Calculated properties

silicon (111), monolayer chlorine-terminated (one Cl per top Si atom), after 7.8 Cl per nm² are replaced by fluorine, surface area of 1.15 nm² per cell / HSE06//r²SCAN+rVV10 (remark: r2SCAN+rVV10 missed its lab check on level shifts) / vacuum-referenced VBM of the slab's upper half -7.07 eV / conduction band minimum of the slab's upper half relative to vacuum -5.47 eV
hydroxyl-terminated anatase-phase TiO<sub>2</sub>(001) carrying 4.7 singly coordinated OH groups per nm², after 0.8 OH groups per nm² were each replaced by one Cl, surface area of 1.28 nm² per cell / HSE06//r²SCAN+rVV10 (remark: a rebuilt layer, which a real surface needn't reach) / vacuum-referenced VBM of the slab's upper half -8.97 eV / conduction band minimum of the slab's upper half relative to vacuum -5.08 eV
a rearranged form of amorphous SiO2 with F, after replacing 2.1 O per nm² by 2 F each, 1.45 nm² cell / HSE06//r²SCAN+rVV10 (remark: one patch of a glass that a learned potential made) / vacuum-referenced VBM of the slab's upper half -10.31 eV / conduction band minimum of the slab's upper half relative to vacuum -1.97 eV
initially bare AlN(10-10), after replacing 1.1 N per nm² by 3 F each, 0.93 nm² cell / r²SCAN+rVV10 / vacuum-referenced VBM of the slab's upper half -7.01 eV / conduction band minimum of the slab's upper half relative to vacuum -3.25 eV
chlorine-modified β-Si<sub>3</sub>N<sub>4</sub>(10-10), obtained from the clean surface by replacing 4.5 N/nm² with 3 Cl apiece, surface area of 1.32 nm² per cell / r²SCAN+rVV10 (remark: a rebuilt layer, which a real surface needn't reach) / vacuum-referenced VBM of the slab's upper half -7.27 eV / conduction band minimum of the slab's upper half relative to vacuum -2.41 eV
2×1 dimer-reconstructed (100) face of Si<sub>0.5</sub>Ge<sub>0.5</sub>, with one Cl bonded to each dimer atom, once it has adsorbed 3.3 × 10¹⁴ O cm⁻², surface area of 1.23 nm² per cell / HSE06//r²SCAN+rVV10 (remark: a rebuilt layer, which a real surface needn't reach; one random arrangement of the alloy; r2SCAN+rVV10 missed its lab check on level shifts) / vacuum-referenced VBM of the slab's upper half -6.59 eV / conduction band minimum of the slab's upper half relative to vacuum -4.73 eV
reconstruction of the clean β-phase Ga<sub>2</sub>O<sub>3</sub> (010) face, after HF adsorption (2.9 molecules nm⁻²), surface area of 1.37 nm² per cell / HSE06//r²SCAN+rVV10 (remark: a rebuilt layer, which a real surface needn't reach) / vacuum-referenced VBM of the slab's upper half -7.92 eV / conduction band minimum of the slab's upper half relative to vacuum -3.74 eV
aminated monoclinic HfO2(001), with 3.8 bridging NH2 and 3.8 bridging OH per nm², after replacing 3.8 NH2 per nm² by Cl, surface area of 1.05 nm² per cell / r²SCAN+rVV10 (remark: the starting surface has a lower form) / vacuum-referenced VBM of the slab's upper half -7.54 eV / conduction band minimum of the slab's upper half relative to vacuum -3.13 eV
hydroxylated hexagonal La<sub>2</sub>O<sub>3</sub>(0001) (rearranged, surface OH) with 5.0 HCl/nm² adsorbed, surface area of 1.20 nm² per cell / HSE06//r²SCAN+rVV10 (remark: a rebuilt layer, which a real surface needn't reach) / vacuum-referenced VBM of the slab's upper half -8.48 eV / conduction band minimum of the slab's upper half relative to vacuum -2.99 eV
4H-SiC(0001), with one H on each top Si atom, after replacing 6.1 H per nm² by F, surface area of 0.98 nm² per cell / r²SCAN+rVV10 (remark: on the hexagonally stacked one of this polytype's two terraces; this method missed its lab check on level shifts) / vacuum-referenced VBM of the slab's upper half -7.51 eV / conduction band minimum of the slab's upper half relative to vacuum -4.48 eV
fluorinated monoclinic ZrO<sub>2</sub>(-111) (restructured, F-bearing) after a surface uptake of 4.5 HF nm⁻², surface area of 1.33 nm² per cell / r²SCAN+rVV10 (remark: a rebuilt layer, which a real surface needn't reach) / vacuum-referenced VBM of the slab's upper half -9.11 eV / conduction band minimum of the slab's upper half relative to vacuum -4.71 eV
hydroxylated rutile SnO2(110), with 4.7 terminal OH and 4.7 bridging OH per nm², after replacing 2.3 OH per nm² by F, surface area of 1.29 nm² per cell / r²SCAN+rVV10 (remark: sensitive to the slab's thickness) / vacuum-referenced VBM of the slab's upper half -7.98 eV / conduction band minimum of the slab's upper half relative to vacuum -5.75 eV
a rearranged form of amorphous InGaZnO4 with OH, after replacing 3.4 OH per nm² by Cl, 1.16 nm² cell / HSE06//r²SCAN+rVV10 (remark: a rebuilt layer, which a real surface needn't reach; one patch of a glass that a learned potential made) / vacuum-referenced VBM of the slab's upper half -7.92 eV / conduction band minimum of the slab's upper half relative to vacuum -4.65 eV
initially bare InP(110), after adsorbing 16.3 F per nm², 1.47 nm² cell / r²SCAN+rVV10 (remark: a rebuilt layer, which a real surface needn't reach; this method missed its lab check on level shifts) / vacuum-referenced VBM of the slab's upper half -6.29 eV / conduction band minimum of the slab's upper half relative to vacuum -4.45 eV
OH-terminated a-Al<sub>2</sub>O<sub>3</sub> with 7.2 HCl/nm² adsorbed (rearranged structure), surface area of 1.11 nm² per cell / r²SCAN+rVV10 (remark: a rebuilt layer, which a real surface needn't reach; one patch of a glass that a learned potential made) / vacuum-referenced VBM of the slab's upper half -7.71 eV / conduction band minimum of the slab's upper half relative to vacuum -3.26 eV
hydroxylated MgO(111) surface (13.1 bridging OH per nm²) after adsorption of 4.4 HF per nm², surface area of 0.92 nm² per cell / r²SCAN+rVV10 (remark: a rebuilt layer, which a real surface needn't reach) / vacuum-referenced VBM of the slab's upper half -6.32 eV / conduction band minimum of the slab's upper half relative to vacuum -1.46 eV
originally bare (10-10) face of wurtzite-type ZnO after uptake of 4.5 HBr molecules per square nanometer, surface area of 1.34 nm² per cell / HSE06//r²SCAN+rVV10 / vacuum-referenced VBM of the slab's upper half -8.19 eV / conduction band minimum of the slab's upper half relative to vacuum -5.26 eV